Task: estimate the hybrid DFT (HSE06) result for a Si atom (bonded to 3 O at 1.62 to 1.64 Å and 1 Si at 2.42 Å; 1.3 Å into the amorphous SiO2 from the interface) in a stack of SiO2 on Si(001) (remark: one small model of the interface).
Answer: intrinsic-atomic-orbital (IAO) charge of Si (ground state) 1.47 e